{"formula": "Ta5Ni", "sg": "#123", "xc": "EAM (force field)", "C44 [GPa]": 76.35, "ν (Hill average)": 0.345, "polycrystalline longitudinal elastic wave velocity vl [km/s]": 3.927, "vt (polycrystal) [km/s]": 1.911, "Debye temperature from elastic wave velocities [K]": 250.1}
{"formula": "Zn7Se5Te2", "sg": "R3m", "xc": "Stillinger-Weber (force field)", "C44 [GPa]": 25.06, "ν (Hill average)": 0.316, "polycrystalline longitudinal elastic wave velocity vl [km/s]": 4.718, "vt (polycrystal) [km/s]": 2.448, "Debye temperature from elastic wave velocities [K]": 280.9}
{"formula": "NbFe2Ni5", "sg": "#139", "xc": "PET-OMat-S (machine-learned potential)", "C44 [GPa]": 114.6, "ν (Hill average)": 0.310, "polycrystalline longitudinal elastic wave velocity vl [km/s]": 5.615, "vt (polycrystal) [km/s]": 2.946, "Debye temperature from elastic wave velocities [K]": 430.0}
{"formula": "ordered Rb0.5Na0.5PbBi", "sg": "#156", "xc": "PET-OMat-S (machine-learned potential)", "C44 [GPa]": 8.54, "ν (Hill average)": 0.300, "polycrystalline longitudinal elastic wave velocity vl [km/s]": 1.967, "vt (polycrystal) [km/s]": 1.052, "Debye temperature from elastic wave velocities [K]": 102.2}
{"formula": "Pd2AuSn", "sg": "#123", "xc": "PET-OMat-S (machine-learned potential)", "C44 [GPa]": 46.67, "ν (Hill average)": 0.398, "polycrystalline longitudinal elastic wave velocity vl [km/s]": 3.698, "vt (polycrystal) [km/s]": 1.524, "Debye temperature from elastic wave velocities [K]": 198.5}
{"formula": "Y5Sc3Bi6As2", "sg": "#166", "xc": "PET-OMAD-S+D3(BJ) (machine-learned potential)", "C44 [GPa]": 63.85, "ν (Hill average)": 0.263, "polycrystalline longitudinal elastic wave velocity vl [km/s]": 4.012, "vt (polycrystal) [km/s]": 2.275, "Debye temperature from elastic wave velocities [K]": 253.9}
{"formula": "ordered In0.5Al0.5BP2", "sg": "#121", "xc": "MACE-MPA-0 (machine-learned potential)", "C44 [GPa]": 39.31, "ν (Hill average)": 0.314, "Vickers hardness predicted by an empirical model [GPa]": 5.084, "polycrystalline longitudinal elastic wave velocity vl [km/s]": 5.915, "vt (polycrystal) [km/s]": 3.081, "Debye temperature from elastic wave velocities [K]": 400.6}
{"formula": "TlSbTe2", "sg": "R3m", "xc": "GGA-PBEsol", "C44 [GPa]": 21.07, "ν (Hill average)": 0.291, "polycrystalline longitudinal elastic wave velocity vl [km/s]": 2.786, "vt (polycrystal) [km/s]": 1.513, "Debye temperature from elastic wave velocities [K]": 156.9}
{"formula": "Ru6CoSi7", "sg": "#123", "xc": "MACE-MPA-0 (machine-learned potential)", "C44 [GPa]": 83.40, "ν (Hill average)": 0.337, "polycrystalline longitudinal elastic wave velocity vl [km/s]": 7.317, "vt (polycrystal) [km/s]": 3.625, "Debye temperature from elastic wave velocities [K]": 524.2}
{"formula": "Np2Pd2In", "sg": "#127", "xc": "CHGNet 0.3.0 (machine-learned potential)", "remark": "not the ground state; doubtful: it relaxed to a cell whose proportions differ from the given one's by over 8%", "C44 [GPa]": 17.02, "ν (Hill average)": 0.428, "polycrystalline longitudinal elastic wave velocity vl [km/s]": 3.084, "vt (polycrystal) [km/s]": 1.095, "Debye temperature from elastic wave velocities [K]": 130.9}
{"formula": "Rb2CaF2I2", "sg": "I4/mmm", "xc": "SevenNet-0 (machine-learned potential)", "C44 [GPa]": 5.98, "ν (Hill average)": 0.267, "polycrystalline longitudinal elastic wave velocity vl [km/s]": 2.750, "vt (polycrystal) [km/s]": 1.550, "Debye temperature from elastic wave velocities [K]": 162.3}
{"formula": "Rh2CoAgAl4", "sg": "#166", "xc": "PET-OMat-S (machine-learned potential)", "C44 [GPa]": 39.46, "ν (Hill average)": 0.388, "polycrystalline longitudinal elastic wave velocity vl [km/s]": 5.312, "vt (polycrystal) [km/s]": 2.274, "Debye temperature from elastic wave velocities [K]": 319.1}
{"formula": "TaTi2", "sg": "#227", "xc": "r²SCAN", "C44 [GPa]": 5.77, "highest spin moment of any atom [Bohr magnetons]": 0.765, "ν (Hill average)": 0.456, "polycrystalline longitudinal elastic wave velocity vl [km/s]": 4.205, "vt (polycrystal) [km/s]": 1.194, "Debye temperature from elastic wave velocities [K]": 156.5}
{"formula": "AgCu2Sb4", "sg": "R-3m", "xc": "GGA-PBEsol", "C44 [GPa]": 14.66, "ν (Hill average)": 0.431, "polycrystalline longitudinal elastic wave velocity vl [km/s]": 3.454, "vt (polycrystal) [km/s]": 1.204, "Debye temperature from elastic wave velocities [K]": 145.9}
{"formula": "Sc4InAl2N7", "sg": "#166", "xc": "SevenNet-0+D3(BJ) (machine-learned potential)", "C44 [GPa]": 119.2, "ν (Hill average)": 0.302, "polycrystalline longitudinal elastic wave velocity vl [km/s]": 8.770, "vt (polycrystal) [km/s]": 4.671, "Debye temperature from elastic wave velocities [K]": 709.7}
{"formula": "Hf3Te2Se", "sg": "#155", "xc": "optPBE-vdW", "C44 [GPa]": 99.87, "ν (Hill average)": 0.263, "polycrystalline longitudinal elastic wave velocity vl [km/s]": 4.161, "vt (polycrystal) [km/s]": 2.360, "Debye temperature from elastic wave velocities [K]": 276.4}
{"formula": "Au6Si", "sg": "#123", "xc": "PET-OMat-S (machine-learned potential)", "C44 [GPa]": 23.02, "ν (Hill average)": 0.428, "polycrystalline longitudinal elastic wave velocity vl [km/s]": 3.061, "vt (polycrystal) [km/s]": 1.084, "Debye temperature from elastic wave velocities [K]": 139.7}
{"formula": "2H-SiC", "sg": "P63mc", "xc": "MACE-MPA-0 (machine-learned potential)", "C44 [GPa]": 128.2, "ν (Hill average)": 0.202, "Vickers hardness predicted by an empirical model [GPa]": 24.42, "polycrystalline longitudinal elastic wave velocity vl [km/s]": 11.76, "vt (polycrystal) [km/s]": 7.182, "Debye temperature from elastic wave velocities [K]": 1074, "experiment": "SiC (phase not stated): Poisson's ratio = 0.17 (dense ceramic), Knoop hardness = 2600 kgf/mm² (298 K), longitudinal speed of sound = 12.2 km/s (ceramic, average over several tests, plate impact tests), transverse speed of sound = 7.27 km/s (approximate), Debye temperature = 1200 K (298 K)"}
{"formula": "LaMnSbO6", "sg": "#149", "xc": "GGA-PBEsol", "C44 [GPa]": 59.26, "highest spin moment of any atom [Bohr magnetons]": 2.693, "MAE (positive for easy axis) [meV/atom]": 0.001, "magnetocrystalline anisotropy energy density (positive for an easy axis) [MJ/m³]": 0.012, "orbital moment m_orb of the most strongly magnetic element [Bohr magnetons]": -0.022, "ν (Hill average)": 0.330}
{"formula": "LiHfPd2", "sg": "#225", "case": "in the unit cell of MgHfPd2", "xc": "GGA-PBEsol", "C44 [GPa]": 31.02, "ν (Hill average)": 0.416, "polycrystalline longitudinal elastic wave velocity vl [km/s]": 3.470, "vt (polycrystal) [km/s]": 1.313, "Debye temperature from elastic wave velocities [K]": 173.7}
{"formula": "Cs2NaNbOCl5", "sg": "#107", "xc": "SevenNet-0 (machine-learned potential)", "C44 [GPa]": 10.13, "ν (Hill average)": 0.288, "polycrystalline longitudinal elastic wave velocity vl [km/s]": 3.084, "vt (polycrystal) [km/s]": 1.683, "Debye temperature from elastic wave velocities [K]": 182.7}
{"formula": "Ca4CdPb2", "sg": "R-3m", "xc": "N12", "C44 [GPa]": 14.00, "ν (Hill average)": 0.249, "polycrystalline longitudinal elastic wave velocity vl [km/s]": 3.241, "vt (polycrystal) [km/s]": 1.874, "Debye temperature from elastic wave velocities [K]": 195.8}
{"formula": "Fe7Au9", "sg": "I4/mmm", "xc": "EAM (force field)", "remark": "not the ground state; doubtful: it relaxed to a cell whose proportions differ from the given one's by over 8%", "C44 [GPa]": 75.43, "ν (Hill average)": 0.403, "polycrystalline longitudinal elastic wave velocity vl [km/s]": 3.666, "vt (polycrystal) [km/s]": 1.480, "Debye temperature from elastic wave velocities [K]": 206.6}
{"formula": "Cr3NbZr2N6", "sg": "#156", "xc": "PET-OMat-S (machine-learned potential)", "C44 [GPa]": 129.5, "ν (Hill average)": 0.265, "polycrystalline longitudinal elastic wave velocity vl [km/s]": 7.235, "vt (polycrystal) [km/s]": 4.090, "Debye temperature from elastic wave velocities [K]": 623.4}
{"formula": "NaVCoP2", "sg": "#119", "xc": "MACE-MPA-0 (machine-learned potential)", "C44 [GPa]": 40.27, "ν (Hill average)": 0.198, "polycrystalline longitudinal elastic wave velocity vl [km/s]": 5.210, "vt (polycrystal) [km/s]": 3.196, "Debye temperature from elastic wave velocities [K]": 425.9}
{"formula": "B2 TiRu", "sg": "Pm-3m", "xc": "BEEF-vdW", "C44 [GPa]": 87.62, "ν (Hill average)": 0.280, "polycrystalline longitudinal elastic wave velocity vl [km/s]": 6.495, "vt (polycrystal) [km/s]": 3.588, "Debye temperature from elastic wave velocities [K]": 486.0}
{"formula": "LiTaPtZn", "sg": "F-43m", "xc": "GGA-PBEsol", "C44 [GPa]": 131.8, "ν (Hill average)": 0.303, "polycrystalline longitudinal elastic wave velocity vl [km/s]": 4.627, "vt (polycrystal) [km/s]": 2.461, "Debye temperature from elastic wave velocities [K]": 337.8}
{"formula": "Cs3FeO4", "sg": "I4/mmm", "xc": "MACE-MPA-0 (machine-learned potential)", "C44 [GPa]": 8.15, "ν (Hill average)": 0.345, "polycrystalline longitudinal elastic wave velocity vl [km/s]": 2.842, "vt (polycrystal) [km/s]": 1.381, "Debye temperature from elastic wave velocities [K]": 162.2}
{"formula": "Sc4PtAg2Ga", "sg": "R-3m", "xc": "PET-OMat-S (machine-learned potential)", "C44 [GPa]": 31.46, "ν (Hill average)": 0.330, "polycrystalline longitudinal elastic wave velocity vl [km/s]": 4.409, "vt (polycrystal) [km/s]": 2.221, "Debye temperature from elastic wave velocities [K]": 276.3}
{"formula": "Ga2AlB2As5", "sg": "#160", "case": "R3m ordering, 30% unlike pairs", "xc": "SevenNet-0 (machine-learned potential)", "C44 [GPa]": 26.80, "maximum phonon frequency at Γ (simulation cell) [cm⁻¹]": 566.1, "energy relative to the R3m ordering with 40% unlike pairs [meV/atom]": 1.693, "ν (Hill average)": 0.305, "Vickers hardness predicted by an empirical model [GPa]": 4.872, "polycrystalline longitudinal elastic wave velocity vl [km/s]": 4.859}
{"formula": "FePtCu2", "sg": "I-4m2", "xc": "EAM (force field)", "C44 [GPa]": 92.71, "ν (Hill average)": 0.373, "polycrystalline longitudinal elastic wave velocity vl [km/s]": 4.023, "vt (polycrystal) [km/s]": 1.812, "Debye temperature from elastic wave velocities [K]": 266.1}
{"formula": "HfTaV2O6", "sg": "R3", "xc": "MACE-MPA-0 (machine-learned potential)", "remark": "not the ground state", "C44 [GPa]": 71.02, "ν (Hill average)": 0.370, "polycrystalline longitudinal elastic wave velocity vl [km/s]": 5.691, "vt (polycrystal) [km/s]": 2.587, "Debye temperature from elastic wave velocities [K]": 380.1}